cubic ordered Zr₀.₅Ti₀.₅Zn₂ (F4̄3m)
functional: r2SCAN
formation energy: -0.34 eV/atom

rhombohedral Li₂IrAl₂ (R3̄m)
functional: r2SCAN
formation energy: -0.62 eV/atom